First-principles data

r²SCAN+rVV10 predicts that TiFeAs (titanium iron arsenide) (P4/nmm, No. 129) has a net magnetic moment of 0.0 μB per atom. r2SCAN predicts that delta′-LiAl3 (Pm-3m, No. 221) has a net magnetic moment of 0.0 μB per atom. r2SCAN gives Y2B4O8(C2O4) (P-1) a net magnetic moment of 0.0 μB per atom. r2SCAN predicts that Ti3Cu4Si4 (Immm) has a net magnetic moment of 0.1 μB per atom.